crystal  symmetry  system  theory  remark  result
SnSi₄O₉  C2  -  r2SCAN+rVV10  doubtful  CBM effective mass 1.41 m_0
Cd₂CrAl₃O₈  R3̄m  +2.25% shear strain between [11-20] and [0001]  r²SCAN  -  largest local magnetic moment (spin contribution) 2.902 μ_B; strain-induced change in total energy 1.017 meV atom⁻¹; τ_shear 1.357 GPa
ordered HfSnS₀.₅Se₃.₅  P3m1  -  rev-vdW-DF2  -  directionally averaged hole effective mass (harmonic mean) 0.294 m_0
InAl₂N₂Sb  Cm  -  HSE06  -  formation energy from the elements -0.42 eV per atom
ordered CeSeBr₀.₅Cl₀.₅  P4̄m2  +1% uniaxial strain along [001]  OFR2  doubtful: the average over energy may be far from the value at the Fermi level itself, and can even change the other way  mean density of states in a window of roughly ±0.2 eV centred on EF 1.750 states/eV per atom
Y4Cu2ZnGa  R-3m  -  r²SCAN  -  atomic volume 21.9 Å^3/atom
Nb₂GeSe₂  R3̄m  -  rev-vdW-DF2  -  mean density of states in a window of roughly ±0.2 eV centred on EF 0.572 states/eV per atom
OsO₂F₄  P6₁  +1.5% biaxial strain in the (0001) plane  r2SCAN+D3(BJ)  -  strain-induced change in total energy 0.621 meV atom⁻¹; mean biaxial stress (tension positive) 0.467 GPa
Ni3Pt5Si4  I-42m  I-42m order with 58% unlike pairs  LDA  -  atomic volume 13.9 Å^3/atom
FeCo₂Ge  P4/mmm  -0.8% biaxial strain in the (001) plane  PBEsol  -  mean density of states in a window of roughly ±0.2 eV centred on EF 0.855 states/eV per atom; average Fermi velocity 2.462 10⁵ m/s; near-EF spin polarization -59.49 %; largest local magnetic moment (spin contribution) 2.670 μ_B; magnetocrystalline anisotropy energy (positive for an easy axis) -0.052 meV atom⁻¹; magneto-crystalline anisotropy energy (MAE) per volume (positive values favour an easy axis) -0.736 MJ/m³
NbMoN2  P-6m2  -  optB88-vdW  -  lowest zone-centre optic mode frequency (negative when imaginary) 173.4 cm⁻¹
Lu₂IrCo  P4/mmm  -  PBEsol  -  atomic volume 17.5 Å^3/atom
Hg3ZnTe4  Pc  -  MACE-MPA-0 (machine-learned potential)  -  formation energy from the elements -0.26 eV per atom
CuInCr4Se8  F-43m  spins up-up-down-down  r²SCAN  -  net magnetic moment μ 0.00 μ_B/atom
Ir2Pd2CoNi3Si4  Amm2  -  SevenNet-0 (machine-learned potential)  -  bulk elastic modulus 234 GPa
Ru₄Co₂PtNi  Amm2  -  PET-OMat-S (machine-learned potential)  -  lowest zone-centre optic mode frequency (negative when imaginary) 91.45 cm⁻¹
ScInGaTiO₆  R3  on the lattice of ScInGaCrO6  LDA  -  net magnetic moment μ 0.09 μ_B/atom
PdNi5Te6Se2  R3m  -  r²SCAN  -  atomic volume 21.2 Å^3/atom
MnNi₆Hg  P4/mmm  -  r²SCAN  -  formation energy from the elements 0.03 eV per atom
bromoform (CHBr₃)  P6₃  at 2 GPa  r2SCAN+D3(BJ)  doubtful  directionally averaged hole effective mass (harmonic mean) 2.473 m_0
ordered InP₀.₅Sb₀.₅  P4̄m2  at 6 GPa  r²SCAN  -  atomic volume 22.4 Å^3/atom
CrCo₃  I4/mmm  -  SevenNet-0 (machine-learned potential)  -  single-crystal elastic constant C44 95.56 GPa; Poisson's ratio νH in the Hill approximation 0.362; longitudinal acoustic velocity (polycrystalline average) 5.280 km s⁻¹; polycrystalline transverse sound velocity 2.455 km s⁻¹; θD from elastic constants 373.3 K
CoAu₅  P4/mmm  -  PBEsol+SOC  -  mean density of states in a window of roughly ±0.2 eV centred on EF 0.731 states/eV per atom; largest local magnetic moment (spin contribution) 1.774 μ_B; highest atom-resolved orbital moment mL in absolute value 0.061 μ_B
Ca₂Si₃O₈  C2/m  +0.5% biaxial strain in the (001) plane  PET-OMat-S (machine-learned potential)  -  strain-induced change in total energy 0.341 meV atom⁻¹; mean biaxial stress (tension positive) 1.027 GPa
ordered SrMgSn₀.₂₅Ge₀.₇₅  Pm  -  PBEsol  -  atomic volume 26.1 Å^3/atom
Ti3Te4  R-3  +2% biaxial strain in the (0001) plane  r²SCAN  -  a-axis lattice constant 10.99 Å; c 11.75 Å; crystal density 5.304 g/cc; average nearest-neighbor distance 2.716 Å; minimum first-shell coordination distance d_min of Te 2.711 Å; d_max from Te to its first coordination shell 2.882 Å
MgPbZn₄Te₆  P3m1  -  DD-r2SCANH  -  computed minimum direct band gap 1.951 eV
Mn₃PtPdNi₇  Pmmm  at 1.5 GPa  PBEsol  -  atomic volume 11.6 Å^3/atom
ordered Si₀.₂₅Ge₀.₇₅  Imm2  -  r2SCAN+rVV10  -  crystal density 4.678 g/cc; average nearest-neighbor distance 2.395 Å; a-axis lattice constant 3.940 Å; b-axis length 13.02 Å; c 6.810 Å; ⟨dNN⟩ (Si site, 4-fold coordination) 2.397 Å
BaPb2Te3  P-3m1  +1% biaxial strain in the (0001) plane, other dimensions held  GW (G₀W₀@HSE06)  -  computed energy band gap 1.97 eV
ordered Hg₀.₆Mg₀.₄Te  R3̄m  -  PET-OMAD-S (machine-learned potential)  without LO-TO splitting  highest phonon wavenumber at q = 0 (without LO–TO splitting) 191 cm⁻¹
V₆C₃N  R3  -  PBEsol  -  mean density of states in a window of roughly ±0.2 eV centred on EF 0.665 states/eV per atom